1. CaZrV2O8 (C2/c): r2SCAN+rVV10 bulk modulus B_0 131 GPa